| Crystal | Symmetry | Method | Result | experimental value |
|---|---|---|---|---|
| Ba₃MgTiSiO₈ | Cm | r2SCANh | calculated lowest direct bandgap 6.12 eV; crystallographic density D_x 5.13 g/cm^3; decomposition energy (negative if stable) 46 meV per atom | - |
| molybdomenite (PbSeO₃) | - | PBE | crystallographic density D_x 6.56 g/cm^3; decomposition energy (negative if stable) -49 meV per atom; cohesive energy 4.01 eV per atom | density = 7.07 g/cm³ (molybdomenite, synthetic) |
| LiPdCl₃ | R3c | r2SCAN+rVV10 | crystallographic density D_x 3.74 g/cm^3; decomposition energy (negative if stable) 47 meV per atom; cohesive energy 3.23 eV per atom | - |
| Os₂VGa | Fm3̄m | r²SCAN | volume 13.6 Å^3/atom | - |
| AgI | P63/mmc | r2SCAN+rVV10 | net spin moment 0.00 μB per atom | - |
| Mn₄Ni₃Pt | P4/mmm | r²SCAN | volume 13.1 Å^3/atom | - |
| ThVO4 | I41/amd | r²SCAN | volume 14.6 Å^3/atom | - |
| Ba₄AgCu₂FeO₈ | P4₂/mmc | r2SCAN+U | net spin moment 0.00 μB per atom | - |